DFT results

Formula; System; Functional; Cr–NH3 Wiberg bond index; Bond order between chromium and coordinated OH⁻ from Wiberg analysis; min. Cr–O(aqua) Wiberg bond order (WBO); Greatest Cr–O_w Wiberg index among the water ligands
[Cr(NH3)(OH)(H2O)4]²⁺ complex in water; octahedral quartet, three unpaired electrons; ωB97M-V/SMD//B3LYP-D4 with no outer waters; 0.42; 0.70; 0.25; 0.33